Simulation summary

When C₆I₂F₄ (P2₁/c, monoclinic) is calculated with r²SCAN+rVV10, the formation energy is -0.5 eV per atom.